| Crystal | Space group | System | Functional | Remark | Result |
|---|---|---|---|---|---|
| ZrIr2In | I4/mmm | (100) surface, 4.3 Å film | HSE06 | - | WF 4.0 eV |
| monoclinic NbYO4 | #13 | - | r2SCAN | - | hole effective mass m_h* harmonically averaged over directions 1.742 m_0 |
| hexagonal InAgTi(11-20) | #194 | d_slab = 7.0 Å | r2SCAN | - | E_surf 1.2 J/m² |
| CuKO2 | - | (100)-oriented slab, thickness ~9 Å, Na replacing the outermost K atoms | HISS | - | calculated bandgap energy 3.1 eV |
| LaIrAuGa2 | P4/nmm | - | r2SCAN | - | density of states N(E) averaged over approximately E_F ± 0.2 eV 0.654 states/eV per atom |
| monoclinic Pt6Rh2Ru(010) | #12 | d_slab = 7.7 Å | HSE03 | doubtful: it includes the strain energy of another functional's geometry | E_surf 2.3 J/m² |
| tetragonal La8Ge5As | #82 | neutral carbon interstitial (C_i), 28-site supercell | r2SCAN | - | density of states N(E) averaged over approximately E_F ± 0.4 eV 0.549 states/eV per atom |
| CuCaP2 | - | (100)-oriented slab, film thickness ~10 Å, plane indexed on the ordered lattice, La replacing the outermost Ca atoms | PBEsol | - | calculated bandgap energy 0.0 eV |
| tetragonal GaTaSc | #129 | - | PBEsol | - | density of states N(E) averaged over approximately E_F ± 0.2 eV 0.592 states/eV per atom |
| Y6IrO12 | R-3 | neutral O interstitial, 38-atom cell, from the pure elements | HSE06 | - | E_form 1.4 eV |
| monoclinic ordered Sr0.5Ca0.5Co2GaB | #5 | - | r2SCAN | - | mean bond length at the Ga site for 4-fold coordination 2.258 Å; mean bond length at the B site for 4-fold coordination 2.046 Å |
| Mo5Si3 | C2/c | - | r2SCAN | - | length of lattice vector a 10.81 Å; lattice parameter b 9.639 Å; c lattice constant 4.896 Å |